At the DFT (r2SCAN) level, AgNiLa₆ (I4/mmm) shows a net magnetic moment μ of 0.00 μ_B/atom. According to DFT (r2SCAN), AlZrSc₁₄ (Amm2) has a net magnetic moment μ of 0.09 μ_B/atom. At the DFT (r2SCAN) level, NiMn₃Ta₂ (R-3m) shows a net magnetic moment μ of 0.00 μ_B/atom. According to DFT (r2SCAN), RhNiTiGe (I-4m2) has a net magnetic moment μ of 0.25 μ_B/atom. At the r²SCAN+U+rVV10 level, C₇H₁₃FeNO₉ (P-1) shows a net magnetic moment μ of 0.00 μ_B/atom. At the DFT (r2SCAN) level, Al₂IrMn (I4/mmm) shows a net magnetic moment μ of 0.00 μ_B/atom. According to DFT (r2SCAN), PtV₃C (Imma) has a net magnetic moment μ of 0.00 μ_B/atom. At the DFT (r2SCAN) level, Os₃RuRb₂O₁₂ (R-3m) shows a net magnetic moment μ of 0.00 μ_B/atom. At the DFT (r2SCAN) level, Ga₃Pt₄TiLa₂ (P-4m2) shows a net magnetic moment μ of 0.00 μ_B/atom. At the DFT (r2SCAN) level, Pt₁₄RhNi (Amm2) shows a net magnetic moment μ of 0.41 μ_B/atom. At the DFT (r2SCAN) level, CeMgPdGe2 (I-4m2) shows a net magnetic moment μ of 0.00 μ_B/atom. At the DFT (r2SCAN) level, Fe₃Cr₄Sc₂C₃ (C2/c) shows a net magnetic moment μ of 0.00 μ_B/atom. According to DFT (r2SCAN), AgCoY₄ (C2/c) has a net magnetic moment μ of 0.00 μ_B/atom. At the r²SCAN+U level, IrNi₂CuO₆ (P1) shows a net magnetic moment μ of 0.20 μ_B/atom. According to DFT (r2SCAN), CoMn₃Ti₄ (Pmmm) has a net magnetic moment μ of 0.39 μ_B/atom. At the DFT (r2SCAN) level, GaCo₂Sr (R-3m) shows a net magnetic moment μ of 0.00 μ_B/atom.